DFT results

spinel cadmium aluminate, at 4 GPa; GW (G0W0@PBE); calculated band gap 4.91 eV
LiTaO3 in Pm-3m; DFT-LDA (remark: doubtful); mean electron effective mass 0.38 m_e
SrIn₂SnO₆ in R-3, -0.5% biaxial strain in the (0001) plane; HSE06 hybrid DFT; lattice constant a 5.502 Å; lattice constant c 17.70 Å; density 5.710 g/cm³; mean distance to the nearest neighbour 2.138 Å; shortest distance from Sr to its first shell of neighbours 2.557 Å; longest distance from Sr to its first shell of neighbours 2.557 Å
MgPd₃Cu₂ in P-3m1; r2SCAN meta-GGA; reflectance at 589 nm 63.15 %; refractive index at 589 nm 2.363; extinction coefficient at 589 nm 3.787; extinction coefficient at 193 nm 1.487
CaFeSb₂O₆ in R3; LAK; reflectance at 589 nm 11.74 %; refractive index at 589 nm 2.012; extinction coefficient at 589 nm 0.216; refractive index at 193 nm 2.043; extinction coefficient at 193 nm 0.822
BaVI₄ in P2/m, spins parallel; rev-vdW-DF2; net magnetic moment 0.50 μB/atom
AlAg₅Zn₂ in I4/mmm; r2SCAN-L (remark: doubtful: the k-mesh, or the interpolation on it, may be too coarse); density of states within about 0.2 eV of the Fermi level 0.231 states/eV per atom
Sr₂MnNbO₆ in I4/m; DFT (PBEsol); volume 12.2 Å³/atom
CuPt₄Ni₃ in I4/mmm; r2SCAN meta-GGA; bulk modulus 228 GPa
Rb₂AgYF₆ in Fm-3m; HSE06 hybrid DFT; onset of strong absorption (10 per μm) 8.270 eV; reflectance at 589 nm 3.175 %; refractive index at 589 nm 1.434; extinction coefficient at 589 nm 0.000; refractive index at 193 nm 1.531; extinction coefficient at 193 nm 0.021
Cd₃Hg₂Se₄Te in Imm2; SevenNet-l3i5+D3(BJ) (machine-learned potential); volume 30.1 Å³/atom
MnNi₆ in C2/m, on the lattice of MnFe6; DFT (PBEsol); density of states within about 0.2 eV of the Fermi level 1.522 states/eV per atom; spin polarisation near the Fermi level -19.12 %; largest spin moment on one atom 2.037 μB